Computed values

## (0 1 0) manganese(IV) selenite surface in P2_1/c, O termination above O, Se, O and Mn, from the bulk band edges
DFT-HSE06 results
electron affinity: 7.20 eV

## (0 1 0) strontium orthoplumbate surface in Pbam, O termination above Pb, from the bulk band edges
DFT-HSE06 results
electron affinity: 4.47 eV

## (0 0 1) Bi3PS3 surface in P2_1/m, Bi termination above 2 S, from the bulk band edges
r2SCAN+rVV10 results
electron affinity: 4.40 eV

## (0 1 1) lithium tantalate surface in Pnma, O termination above a half-occupied layer of Li and TaO, from the bulk band edges
DFT-r2SCAN results
electron affinity: 4.73 eV

## LiZnPO4 in Pna21, (010) surface, ending in O over LiZnPO2, from the bulk band edges
DFT-HSE06 results
electron affinity: 2.46 eV

## KPdPS4 in P42/mnm, (001) surface, ending in half a plane of K over S, from the bulk band edges
r2SCAN+rVV10 results
electron affinity: 2.60 eV

## tetragonal WO3 in P4/ncc, (100) surface, ending in half a plane of WO over O, from the bulk band edges
DFT-HSE06 results
electron affinity: 7.16 eV
lab value: WO3 (P21/c): electron affinity = 6.4 eV

## Ge3N4 in P31c, (0001) surface, ending in 3 N over Ge3N, from the bulk band edges
DFT-r2SCAN results
electron affinity: 4.22 eV